{"compound": "TiHf2N2Cl2", "space_group": "R3m, #160", "method": "r²SCAN+rVV10", "E_f [eV per atom]": -1.88}
{"compound": "CdPtZr6", "space_group": "Pm-3, #200", "method": "r²SCAN", "E_f [eV per atom]": -0.33}
{"compound": "MnRbSe2", "space_group": "I-4m2, #119", "method": "r²SCAN", "E_f [eV per atom]": -0.98}
{"compound": "PtOsLu2", "space_group": "Fm-3m, #225", "method": "r²SCAN", "E_f [eV per atom]": -0.79}
{"compound": "Ag3TeI", "space_group": "Pmn21, #31", "method": "r²SCAN+rVV10", "E_f [eV per atom]": -0.11}
{"compound": "BiBO3 (bismuth orthoborate)", "space_group": "R-3c, #167", "method": "r²SCAN", "E_f [eV per atom]": -1.97}
{"compound": "TiCaN2", "space_group": "P4/nmm, #129", "method": "r²SCAN+rVV10", "E_f [eV per atom]": -1.70}
{"compound": "CsGeI3", "space_group": "R3m", "method": "r²SCAN", "E_f [eV per atom]": -0.94}
{"compound": "ThSrN2", "space_group": "R-3m, #166", "method": "r²SCAN", "E_f [eV per atom]": -1.53}
{"compound": "WSc2O6", "space_group": "P212121, #19", "method": "PBEsol", "E_f [eV per atom]": -2.99}
{"compound": "Nb3CP2", "space_group": "P63/mmc", "method": "r²SCAN+rVV10", "E_f [eV per atom]": -1.01}
{"compound": "Au3Ba2Ge5", "space_group": "P4mm, #99", "method": "r²SCAN", "E_f [eV per atom]": -0.48}
{"compound": "rhombohedral perovskite NiLaO3", "method": "PBEsol", "E_f [eV per atom]": -2.25}
{"compound": "Re2H", "space_group": "P-3m1, #164", "method": "r²SCAN", "E_f [eV per atom]": 0.02}
{"compound": "Tc", "space_group": "P63/mmc", "system": "no spin", "method": "r²SCAN", "E_f [eV per atom]": 0.00}
{"compound": "ordered GeTe0.5Se0.5", "space_group": "P21/m, #11", "method": "r²SCAN+rVV10", "E_f [eV per atom]": -0.10}
{"compound": "Li2PdAu2", "space_group": "R-3m", "method": "r²SCAN", "E_f [eV per atom]": -0.36}
{"compound": "Ru3Hf2LuSi3", "space_group": "Ima2, #46", "method": "r²SCAN+rVV10", "E_f [eV per atom]": -0.98}
{"compound": "BaGaBi", "space_group": "P-3m1", "method": "r²SCAN+rVV10", "E_f [eV per atom]": -0.73}
{"compound": "Be3Pd", "space_group": "Pm-3m, #221", "method": "r²SCAN", "E_f [eV per atom]": -0.27}
{"compound": "In2BF5", "space_group": "P-1, #2", "method": "r²SCAN", "E_f [eV per atom]": -2.50}
{"compound": "AlZn", "space_group": "P4/mmm, #123", "method": "r²SCAN", "E_f [eV per atom]": 0.04}
{"compound": "Cs2TlIrF6", "space_group": "Fm-3m", "method": "r²SCAN", "E_f [eV per atom]": -2.30}
{"compound": "Li2GeMoO6", "space_group": "R3", "method": "r²SCAN", "E_f [eV per atom]": -2.06}